Relaxed structures from a DFT study of interstitial O near the interface of SiO2 on the polar faces of Al0.25Ga0.75N

They can include metastable forms and reference structures, such as a clean host or a free molecule. Learned potentials proposed many of the starting structures, and made any amorphous part.

A periodic cell (Al20Ga59H6N75O74Si33, charge -2), relaxed in HSE06:
267
Lattice="11.4786 0 0 -0.4415 11.4701 0 0.8757 -0.6175 24.9292" pbc="T T T"
N 2.218 8.675 0.069
N 8.517 7.173 0.512
N 4.706 11.121 0.452
N 9.433 4.14 0.691
N 6.258 4.876 0.75
N 3.329 5.693 0.701
N 0.161 6.435 0.673
N 5.419 7.932 0.667
Ga 3.988 9.331 0.692
N 1.922 0.378 0.829
N 7.27 1.894 0.876
N 1.072 3.378 0.864
N 10.873 9.561 0.918
N 7.837 10.315 0.86
N 10.415 1.114 0.958
N 4.158 2.639 0.966
Ga 1.945 7.027 1.165
Ga 6.823 0.068 1.343
Ga 3.775 0.76 1.349
Ga 11.193 4.694 1.336
Ga 8.056 5.388 1.26
Ga 10.348 7.729 1.265
Ga 7.219 8.513 1.329
Ga 9.059 2.377 1.428
Ga 2.834 3.952 1.431
Al 5.039 6.176 1.38
Al 1.262 10.009 1.412
Al 0.652 1.622 1.462
Ga 5.927 3.144 1.506
Al 9.563 10.828 1.477
O 2.934 9.767 2.108
N 8.084 5.435 3.25
N 2.043 7.07 3.18
N 10.322 7.719 3.24
N 6.816 0.104 3.294
N 3.757 0.871 3.325
N 0.67 1.666 3.331
N 11.23 4.72 3.286
N 5.076 6.213 3.288
N 7.238 8.464 3.276
N 9.441 10.805 3.346
N 9.031 2.416 3.369
N 5.951 3.193 3.417
N 2.858 4.026 3.366
N 0.97 10.043 3.367
Al 2.498 8.9 3.693
Ga 1.965 0.329 3.924
Ga 10.376 1.122 3.944
Ga 1.079 3.455 3.948
Ga 9.462 4.22 3.934
Al 6.372 4.953 3.928
Al 3.306 5.799 3.896
Ga 0.261 6.524 3.869
Ga 8.589 7.199 3.908
Ga 10.758 9.509 3.947
Ga 7.678 10.275 3.933
Ga 7.267 1.877 3.973
Ga 4.155 2.667 3.965
Al 5.575 7.919 3.995
N 4.327 9.216 4.012
Ga 4.636 11.079 3.969
N 6.401 4.933 5.825
N 3.292 5.772 5.813
N 1.986 0.359 5.87
N 10.379 1.113 5.888
N 7.264 1.836 5.91
N 4.163 2.669 5.909
N 1.052 3.45 5.887
N 9.515 4.216 5.886
N 0.265 6.448 5.856
N 8.616 7.221 5.865
N 5.58 7.912 5.931
N 2.396 8.737 5.869
Al 4.209 9.232 5.886
N 10.79 9.509 5.893
N 7.669 10.302 5.896
N 4.665 11.085 5.996
Al 1.996 7.012 6.44
Al 6.833 0.093 6.514
Ga 3.736 0.86 6.518
Ga 0.677 1.632 6.497
Ga 9.047 2.404 6.462
Ga 5.957 3.164 6.497
Ga 2.832 3.981 6.465
Al 11.255 4.707 6.468
Ga 8.143 5.452 6.531
Ga 5.079 6.184 6.54
Ga 10.386 7.724 6.488
Ga 7.293 8.488 6.538
Ga 1.111 10.028 6.465
Ga 9.474 10.786 6.483
N 6.869 0.121 8.4
N 0.716 1.584 8.445
N 9.047 2.396 8.385
N 2.864 3.933 8.41
N 11.258 4.672 8.364
N 2.01 6.964 8.358
N 10.376 7.748 8.439
N 9.507 10.774 8.426
N 3.713 0.908 8.468
N 5.932 3.206 8.458
N 8.104 5.433 8.495
N 5.135 6.182 8.511
N 7.279 8.47 8.48
N 1.135 10.104 8.451
N 4.28 9.225 8.875
Ga 10.38 1.119 8.974
Ga 7.288 1.914 9.044
Al 4.168 2.688 8.953
Ga 9.494 4.165 9.038
Ga 0.22 6.457 8.989
Ga 2.416 8.763 8.951
Ga 7.728 10.277 9.024
Ga 4.652 11.118 8.984
Al 2.011 0.364 9.107
Ga 1.097 3.388 9.07
Ga 3.339 5.694 9.066
Ga 8.626 7.22 9.134
Al 5.598 7.914 9.103
Ga 10.864 9.528 9.085
Al 6.391 4.919 9.16
N 4.135 2.732 10.785
N 10.357 1.136 10.879
N 0.264 6.486 10.919
Al 4.228 9.263 10.905
N 7.761 10.289 10.948
N 7.32 1.921 10.992
N 1.044 3.302 11.027
N 9.506 4.1 10.954
N 3.277 5.735 11.042
N 2.443 8.716 10.98
N 4.635 11.088 11
N 2.038 0.387 11.058
N 6.375 4.905 11.123
N 8.644 7.221 11.071
N 5.565 7.956 11.066
N 10.901 9.566 11.069
Al 1.976 6.988 11.279
Ga 9.525 10.824 11.413
Ga 3.853 0.99 11.518
Ga 6.864 0.12 11.55
Al 0.593 1.52 11.619
Al 9.077 2.366 11.582
Ga 5.867 3.065 11.577
Ga 11.265 4.679 11.558
Ga 2.813 3.898 11.653
Ga 8.218 5.395 11.659
Ga 7.33 8.519 11.705
Ga 5.048 6.212 11.822
Ga 10.426 7.744 11.762
Ga 1.222 10.047 11.758
O 5.043 1.97 13.025
O 11.64 0.874 13.199
H 2.847 3.825 13.178
O 6.964 -0.032 13.319
O 9.3 2.08 13.272
O 11.349 5.131 13.31
H 10.585 7.847 13.284
O 8.653 5.216 13.398
O 7.522 8.918 13.473
O 1.736 9.771 13.487
O 4.934 6.099 13.658
Si 10.246 1.018 14.025
O 9.005 11.022 14.034
Si 7.437 10.393 14.105
Si 10.033 5.234 14.212
Si 5.119 2.272 14.627
O 3.156 7.752 14.557
Si 2.668 9.299 14.69
O 4.029 10.198 14.718
O 6.289 3.416 14.763
Si 4.03 6.435 14.946
O 3.646 2.745 15.107
O 2.913 5.272 15.229
O 10.003 6.553 15.191
O 10.088 4.018 15.268
O 5.498 1.012 15.545
O 10.622 1.478 15.532
O 6.625 10.334 15.53
O 1.083 3.289 15.719
Si 5.101 10.876 15.729
Si 2.623 3.786 15.799
O 7.631 5.612 15.869
Si 11.004 2.971 16.044
Si 7.01 4.1 16.046
O 1.885 9.431 16.091
Si 8.834 6.665 16.279
O 4.895 6.632 16.358
O 8.51 8.253 16.519
O 10.799 9.618 16.597
O 8.03 3.048 16.721
O 5.806 4.302 17.114
Si 0.791 9.334 17.243
O 4.592 10.515 17.222
Si 9.356 9.397 17.305
O 2.94 3.786 17.362
O 8.492 10.75 17.535
O 10.513 3.058 17.605
Si 5.449 5.783 17.659
O 9.325 6.163 17.741
O 0.817 7.854 17.937
Si 8.945 2.966 18.062
O 1.155 10.504 18.32
O 6.784 6.276 18.494
Si 3.02 4.571 18.744
O 4.27 5.607 18.745
O 8.703 1.571 18.818
O 9.773 8.965 18.816
Si 4.737 10.968 18.762
Si 8.301 0.016 18.854
Si 8.292 5.765 18.921
O 6.723 -0.13 18.966
O 4.318 0.854 19.017
O 1.684 5.462 18.953
O 8.445 4.152 19.065
Si 1.224 6.986 19.251
O 4.291 9.705 19.693
Si 1.505 -0.414 19.842
O 3.246 3.37 19.788
O 2.497 7.741 19.878
O 2.008 1.107 20.065
Si 3.491 1.798 20.06
Si 9.784 9.854 20.177
O 8.462 10.766 20.178
O 8.778 6.473 20.283
O 11.444 6.839 20.268
O 11.01 10.894 20.309
Si 3.14 9.023 20.614
O 1.985 10.139 20.781
Si 10.064 7.104 21.048
O 9.864 8.696 21.28
O 4.374 1.852 21.405
O 5.822 -0.277 22.01
O 3.533 8.512 22.097
Si 5.261 1.129 22.532
O 10.051 6.437 22.544
O 1.307 7.333 23.045
O 6.082 8.645 23.228
O 6.495 1.863 23.297
O 5.3 4.014 23.28
O 11.464 4.271 23.269
O 2.755 4.792 23.328
O 10.25 1.878 23.402
O 8.776 4.017 23.391
O 7.457 6.231 23.388
O 4.829 6.483 23.422
Si 2.511 8.347 23.376
Ga 6.138 10.435 23.449
O 1.581 0.906 23.532
O 1.993 9.9 23.5
O 7.893 10.883 23.494
Ga 1.15 5.606 23.637
O 8.728 8.319 23.596
O 4.14 0.649 23.658
Ga 7.014 3.639 23.735
Si 8.985 6.741 23.717
O 10.43 10.295 23.669
Si 10.223 3.425 23.805
Si 4.232 5.036 23.833
Si 6.208 7.198 23.808
Ga 11.332 0.559 23.914
Si 2.743 -0.077 24.009
Si 8.946 9.835 24.031
H 8.124 1.255 24.782
H 1.973 2.726 24.77
H 11.726 9.051 24.829
H 5.092 2.035 24.88

A periodic cell (Al40Ga118H12N150O147Si66, charge +2, net moment 2 μB), relaxed in HSE06:
533
Lattice="11.0371 11.4701 0 -11.9201 11.4701 0 0.8757 -0.6175 24.9292" pbc="T T T"
N 5.164 11.249 0.09
N -2.986 7.176 0.488
N -9.143 8.833 0.452
N 2.219 8.768 0.464
N -3.413 18.63 0.495
N -6.84 11.063 0.598
N -2.056 4.171 0.665
N 3.303 5.725 0.723
N 0.132 6.426 0.688
N -6.042 7.927 0.695
N 5.428 7.963 0.659
N -2.504 15.631 0.705
N -5.664 16.366 0.749
N 5.799 16.35 0.74
N 2.869 17.187 0.718
N -0.256 17.911 0.717
N 7.897 10.322 0.77
N 4.185 10.938 0.824
N 6.858 13.442 0.841
N -1.065 1.133 0.926
N 1.052 3.397 0.854
N -0.755 9.553 0.854
N -3.696 10.324 0.852
N -10.002 11.886 0.876
N 1.362 11.89 0.87
N -1.573 12.612 0.921
N -4.697 13.379 0.875
N 0.598 14.861 0.857
N -1.098 21.008 0.866
N 3.684 14.149 0.954
N -7.771 14.167 0.957
Ga -3.446 5.404 1.24
Ga -1.203 7.7 1.236
Ga 3.959 9.061 1.187
Ga -7.361 9.299 1.224
Ga -1.595 19.172 1.245
Ga -0.317 4.689 1.339
Ga 1.866 6.962 1.273
Ga -4.255 8.515 1.312
Ga 7.263 8.523 1.27
Al -10.372 10.061 1.294
Al 1.006 10.055 1.269
Ga 6.653 11.637 1.336
Ga -8.146 12.317 1.331
Ga -3.877 16.872 1.273
Ga 1.5 18.511 1.272
Ga -2.387 2.429 1.401
Ga 2.805 3.966 1.429
Al 5.034 6.155 1.363
Al 9.585 10.848 1.428
Al -2.005 10.863 1.442
Ga -5.121 11.557 1.359
Ga -2.918 13.87 1.415
Ga 2.345 15.469 1.424
Ga -0.754 16.176 1.352
Al 4.59 17.644 1.378
Al 0.634 1.654 1.462
Ga 3.08 12.436 1.457
Al 0.098 13.142 1.466
Ga -6.003 14.642 1.505
Ga 5.471 14.639 1.497
N -3.436 5.445 3.232
N -1.198 7.716 3.213
N 7.147 8.504 3.224
O 4.079 9.142 3.242
N -7.358 9.228 3.225
N 1.126 9.982 3.194
N 6.345 11.55 3.233
N -1.642 19.194 3.217
N 0.681 21.457 3.21
N 0.643 1.644 3.323
N -0.301 4.687 3.282
N 5.009 6.234 3.263
N 1.978 7.01 3.253
N -4.309 8.485 3.259
N -2.025 10.8 3.313
N 9.456 10.794 3.296
N -5.136 11.563 3.308
N -8.177 12.329 3.296
N 0.18 13.118 3.326
N 8.551 13.873 3.339
N -0.744 16.166 3.293
N -3.882 16.928 3.251
N 4.573 17.686 3.277
N 1.54 18.488 3.258
N 2.818 4 3.359
N 3.248 12.34 3.356
N -2.945 13.884 3.355
N -6.005 14.684 3.414
N 5.469 14.668 3.405
N 2.369 15.473 3.357
Ga -1.132 1.123 3.931
Ga -2.078 4.216 3.929
Al 3.266 5.74 3.915
Ga 0.153 6.472 3.889
Ga -2.965 7.22 3.898
Al 5.469 7.945 3.891
Al -6.046 7.99 3.871
Al 2.325 8.73 3.919
Ga -0.708 9.496 3.866
Ga -3.815 10.275 3.923
Ga 7.69 10.267 3.92
Ga -6.892 11.02 3.929
Ga 4.612 11.15 3.943
Ga -9.951 11.799 3.888
Ga 1.458 11.793 3.93
Ga -1.606 12.6 3.943
Ga -2.521 15.684 3.937
Al -5.59 16.442 3.928
Al 5.887 16.452 3.92
Al 2.827 17.23 3.915
Ga -0.266 17.956 3.885
Ga -3.395 18.695 3.895
Al 1.959 20.232 3.892
Ga -1.115 20.971 3.866
Ga 1.041 3.436 3.951
Ga -4.707 13.346 3.977
Ga 6.794 13.371 3.968
Ga -7.788 14.125 3.956
Ga 3.681 14.174 3.985
Ga 0.588 14.913 3.958
N 3.24 5.761 5.808
N 0.192 6.453 5.849
N -2.949 7.246 5.846
N -6.056 8.026 5.779
N 5.417 8.037 5.764
N 2.414 8.743 5.803
N -0.696 9.512 5.808
N -9.973 11.813 5.826
N 1.49 11.808 5.848
N 5.89 16.44 5.811
N -5.593 16.454 5.815
N 2.797 17.228 5.812
N -3.397 18.728 5.84
N 1.971 20.212 5.814
N -1.137 20.987 5.808
N 1.001 3.447 5.876
N -2.032 4.214 5.868
N -3.848 10.31 5.874
N 7.628 10.315 5.858
N -6.872 11.01 5.888
N 4.608 11.008 5.854
N -1.598 12.586 5.87
N 9.885 12.583 5.859
N -4.725 13.315 5.906
N 6.754 13.304 5.888
N -7.8 14.124 5.888
N 3.678 14.126 5.902
N 0.559 14.916 5.881
N -2.475 15.691 5.876
N -0.251 17.927 5.851
Al 1.932 6.975 6.431
Al 1.493 18.458 6.427
Ga 0.627 1.623 6.477
Ga 2.786 3.958 6.462
Al -0.289 4.695 6.459
Ga -3.394 5.466 6.521
Ga 5.013 6.245 6.512
Ga -1.174 7.744 6.468
Ga -4.299 8.509 6.502
Ga 7.186 8.514 6.506
Al -7.328 9.255 6.457
Al 4.148 9.255 6.459
Ga 1.048 10.032 6.481
Ga -2.045 10.783 6.457
Ga 9.446 10.784 6.453
Al -5.149 11.56 6.49
Al 6.342 11.561 6.495
Ga -8.213 12.312 6.486
Ga 3.249 12.322 6.494
Ga 0.168 13.103 6.494
Ga -2.937 13.872 6.466
Ga 8.553 13.868 6.46
Ga -6.019 14.661 6.495
Ga 5.466 14.664 6.501
Ga 2.337 15.442 6.473
Al -0.733 16.173 6.461
Ga -3.836 16.94 6.521
Ga 4.576 17.721 6.506
Ga -1.609 19.219 6.464
Ga 0.625 21.505 6.462
N -0.291 4.669 8.337
N 1.935 6.965 8.32
N -0.732 16.141 8.339
N 1.493 18.435 8.324
N 0.653 1.579 8.414
N 2.813 3.924 8.39
N -1.196 7.774 8.407
N -7.295 9.233 8.366
N 4.183 9.239 8.356
N -10.408 10.096 8.421
N 1.072 10.093 8.427
N -2.032 10.767 8.386
N 9.441 10.768 8.381
N -5.154 11.58 8.381
N 6.32 11.578 8.376
N -8.243 12.358 8.434
N 3.237 12.354 8.431
N 0.213 13.05 8.425
N -2.938 13.857 8.378
N 8.538 13.854 8.371
N -6.051 14.704 8.442
N 5.431 14.698 8.442
N 2.372 15.393 8.396
N -1.64 19.245 8.405
N -3.439 5.445 8.466
N -6.413 6.247 8.493
N 5.063 6.253 8.491
N -4.339 8.483 8.46
N 7.136 8.488 8.456
N -3.882 16.92 8.466
Ga 0.122 6.464 8.944
Ga 2.386 8.76 8.925
Al -7.8 14.149 8.943
Al 3.679 14.151 8.945
Ga -0.318 17.937 8.943
Ga 1.946 20.233 8.921
Ga 1.035 3.391 9.041
Ga -2.059 4.166 9.02
Ga 3.278 5.686 9.037
Ga -3.815 10.284 9.005
Ga 7.665 10.286 9.011
Ga -6.912 11.044 9.029
Ga 4.565 11.045 9.039
Ga -1.609 12.572 8.982
Ga 9.873 12.572 8.975
Ga -4.708 13.382 9.026
Ga 6.772 13.382 9.03
Ga 0.593 14.865 9.046
Ga -2.5 15.639 9.02
Ga 2.839 17.161 9.037
Ga -2.961 7.242 9.108
Ga -0.699 9.539 9.092
Al -9.958 11.842 9.053
Al 1.519 11.841 9.061
Al -5.596 16.425 9.139
Al 5.883 16.426 9.141
Ga -3.401 18.713 9.109
Ga -1.137 21.011 9.083
Al -6.051 8.01 9.154
Al 5.427 8.012 9.155
N 2.364 8.686 10.849
N -7.832 14.199 10.775
N 3.647 14.198 10.774
N -2.044 4.104 10.925
N 0.16 6.488 10.862
N -3.777 10.293 10.917
N 7.697 10.294 10.922
N -1.617 12.586 10.878
N 9.858 12.586 10.872
N -2.485 15.578 10.925
N -0.283 17.961 10.863
N 1.921 20.16 10.853
N 0.991 3.307 10.982
N 3.205 5.725 11.011
N -2.939 7.243 11.044
N -6.943 11.025 11.011
N 4.532 11.024 11.016
N -9.923 11.861 11
N 1.559 11.859 11.003
N -4.663 13.388 10.97
N 6.813 13.384 10.972
N 0.553 14.781 10.983
N 2.764 17.198 11.013
N -3.385 18.717 11.044
N -6.131 8.079 11.14
N 5.344 8.081 11.137
N -0.644 9.582 11.082
N -5.605 16.405 11.095
N 5.874 16.403 11.097
N -1.089 21.053 11.077
Al 1.877 6.953 11.185
Al 1.436 18.427 11.183
Ga -0.281 4.672 11.525
Ga -5.122 11.583 11.516
Ga 6.355 11.583 11.526
Ga -8.111 12.474 11.504
Ga 3.367 12.478 11.516
Ga -0.722 16.144 11.523
Al 0.548 1.535 11.557
Ga 2.749 3.891 11.647
Ga -10.296 10.054 11.576
Ga 1.184 10.052 11.587
Ga -2.042 10.833 11.556
Ga 9.437 10.834 11.552
Al 0.11 13.01 11.558
Al -2.894 13.841 11.55
Al 8.583 13.839 11.551
Ga -6.099 14.552 11.575
Ga 5.378 14.555 11.576
Ga 2.309 15.367 11.649
Ga -3.316 5.408 11.663
Ga -1.144 7.739 11.742
Ga -4.257 8.544 11.682
Ga 7.219 8.544 11.688
Al -7.532 9.338 11.655
Al 3.943 9.334 11.654
Ga -3.758 16.878 11.662
Ga -1.586 19.211 11.74
Ga 4.973 6.217 11.8
Ga 4.531 17.69 11.803
O 4.613 13.45 13.024
O -6.855 13.453 13.024
O -8.786 9.736 13.107
O 2.658 9.726 13.101
O 0.22 0.92 13.162
H 2.802 3.789 13.17
O -0.203 12.413 13.169
O -2.598 13.605 13.238
O 8.873 13.597 13.238
H 2.367 15.259 13.171
O -0.1 5.153 13.256
H -0.931 7.85 13.26
O -4.979 11.403 13.283
O 6.483 11.403 13.294
O -0.54 16.611 13.257
H -1.383 19.323 13.259
O -2.785 5.247 13.374
O -3.946 8.921 13.445
O -3.227 16.719 13.373
O 7.506 8.92 13.456
O 4.967 6.056 13.624
O 4.52 17.515 13.627
O -2.392 11.042 13.708
O 9.063 11.036 13.734
Si -1.618 12.553 13.947
Si -3.977 10.412 14.03
Si 7.477 10.409 14.048
Si 9.848 12.542 13.951
Si -1.4 5.235 14.19
Si -1.841 16.697 14.187
O 3.254 7.691 14.638
Si -6.726 13.734 14.638
Si 4.743 13.742 14.637
O 2.809 19.156 14.636
Si -8.465 9.271 14.684
Si 2.977 9.269 14.682
O -5.55 14.872 14.775
O 5.919 14.88 14.763
O -7.068 10.017 14.917
O 4.356 10.05 14.906
Si 4.124 6.353 14.965
Si 3.681 17.822 14.968
O -8.199 14.175 15.136
O 3.27 14.179 15.138
O -1.315 3.996 15.215
O 2.991 5.217 15.234
O -1.401 6.545 15.176
O -1.766 15.461 15.218
O -1.834 18.008 15.172
O 2.547 16.688 15.252
O -0.849 1.451 15.479
O -6.325 12.472 15.546
O -1.292 12.92 15.482
O -4.547 10.484 15.551
O 6.881 10.469 15.565
O 5.151 12.487 15.552
O 1.152 3.224 15.688
O 0.704 14.698 15.691
Si 2.684 3.737 15.817
O 1.851 9.538 15.809
O -9.577 9.562 15.821
Si -6.097 10.909 15.849
Si 2.235 15.208 15.828
O -3.745 5.58 15.885
Si 5.335 10.919 15.851
O -4.179 17.043 15.891
Si -0.413 2.943 16.005
Si -0.86 14.412 16.009
Si -4.809 15.53 16.068
Si 6.662 15.538 16.057
O -6.449 6.572 16.334
O 5.027 6.568 16.334
Si -2.552 6.654 16.287
Si -2.983 18.118 16.282
O -2.864 8.248 16.528
O 8.636 8.246 16.514
O -0.987 21.093 16.624
O -0.586 9.641 16.651
O -3.795 14.468 16.742
O 7.682 14.477 16.722
O -6.004 15.73 17.147
O 5.47 15.73 17.139
Si 0.94 9.38 17.155
Si 0.536 20.857 17.155
Si 9.488 9.369 17.326
O -6.574 10.57 17.346
O 4.811 10.592 17.339
O 2.975 3.776 17.383
Si -2.032 9.375 17.356
O 2.522 15.232 17.397
O -0.87 3.04 17.568
O -2.889 10.725 17.643
O 8.64 10.729 17.592
O -1.309 14.513 17.573
Si 5.573 5.752 17.662
O -2.036 6.158 17.741
Si 5.13 17.223 17.66
O -2.471 17.631 17.739
O 1.058 7.925 17.907
O 0.657 19.4 17.901
Si -2.427 2.955 18.058
Si -2.861 14.421 18.076
O -10.07 10.532 18.239
O 1.411 10.522 18.228
O -4.579 6.26 18.493
O 6.902 6.266 18.492
Si 3.117 4.596 18.742
O 4.375 5.622 18.729
Si 2.675 16.064 18.749
O 3.93 17.09 18.723
O 8.406 13.039 18.845
O -2.03 20.373 18.831
Si -3.071 5.756 18.919
O -1.623 8.893 18.852
Si -6.551 11.014 18.897
Si 4.907 11.008 18.895
Si 8.025 11.486 18.902
O -3.045 13.046 18.879
Si -3.508 17.23 18.913
O 1.813 5.527 18.962
Si -3.461 11.499 18.968
O 1.369 16.993 18.974
O -2.916 4.144 19.059
O 6.456 11.334 19.102
O -7.444 12.358 19.103
O -3.352 15.621 19.067
O -5.032 11.405 19.188
O 4.061 12.364 19.181
Si 1.357 7.046 19.259
Si 0.947 18.526 19.26
Si 1.214 11.091 19.743
O 3.364 3.418 19.808
O -7.041 9.735 19.785
O 4.43 9.714 19.784
Si -10.246 11.078 19.767
O 2.941 14.895 19.824
O 1.635 12.637 19.945
O 2.105 1.147 19.997
O 2.576 7.795 20.016
O 2.181 19.25 20.008
Si -8.339 13.314 20.073
Si 3.11 13.32 20.101
Si -1.545 9.824 20.182
Si 9.944 9.834 20.159
O 8.631 10.759 20.228
O -0.309 10.855 20.18
O 11.174 10.865 20.196
O -2.591 6.468 20.285
O 0.079 6.867 20.26
O -2.835 10.77 20.277
O -3.026 17.955 20.274
O -0.346 18.387 20.252
Si -8.211 9.085 20.701
Si 3.231 9.098 20.69
O -9.361 10.215 20.804
O 2.12 10.262 20.798
Si -1.31 7.108 21.04
Si -1.742 18.593 21.025
O -1.446 8.699 21.318
O -1.928 20.184 21.311
O -7.557 13.367 21.488
O 3.781 13.351 21.577
O 5.434 11.348 21.83
O -6.09 11.238 22.096
O -7.817 8.644 22.224
O 3.608 8.685 22.233
O -1.801 17.911 22.529
O -1.385 6.452 22.561
Si 4.781 12.614 22.579
Si -6.637 12.654 22.579
Ga 6.46 10.363 22.842
O 6.165 8.637 23.055
O 0.001 4.248 23.245
O 5.385 4.258 23.231
O 1.539 7.28 23.217
O -5.316 8.642 23.186
O 8.113 10.84 23.25
O 4.925 15.656 23.22
O -5.45 13.461 23.347
O -0.407 15.766 23.317
O 1.139 18.8 23.273
O -1.235 1.87 23.409
O -2.701 4.021 23.363
O 2.772 4.72 23.355
O -4.058 6.255 23.409
O 7.393 6.251 23.392
O -1.714 13.427 23.388
O 5.958 13.376 23.397
O -3.096 15.679 23.439
O 2.338 16.174 23.35
O 1.618 0.898 23.52
Si 2.663 8.352 23.52
Ga -5.444 10.381 23.531
O 1.129 12.333 23.492
O 4.263 18.078 23.546
Si 2.3 19.854 23.549
O 4.673 6.66 23.559
O -2.732 8.346 23.578
O 8.767 8.256 23.591
O -1.133 10.366 23.636
O -3.704 10.925 23.595
Ga 1.176 5.542 23.654
Si -2.512 6.766 23.677
O 1.961 9.813 23.743
O -9.395 9.878 23.684
O 10.57 10.258 23.671
O 3.751 11.925 23.705
O -7.735 12.148 23.744
Ga -4.877 15.217 23.721
Ga 6.578 15.172 23.714
Ga 0.789 17.058 23.687
Si -2.937 18.117 23.663
Si -1.257 3.428 23.776
Si 4.216 5.105 23.848
Si -5.307 7.236 23.848
Si 6.167 7.256 23.784
Si -1.681 14.963 23.822
Si 3.787 16.548 23.842
Ga -0.116 0.565 23.868
Si 9.076 9.774 23.927
Ga -0.636 12.084 23.863
Si -2.604 9.871 24.013
Si -9.137 11.426 24.046
Si 2.272 11.376 24.028
H 7.692 12.808 24.747
H 1.956 2.749 24.76
H 0.062 9.041 24.765
H -3.856 12.727 24.78
H 1.494 14.233 24.762
H -0.262 20.496 24.776
H 4.663 13.517 24.868
H -6.809 13.574 24.873
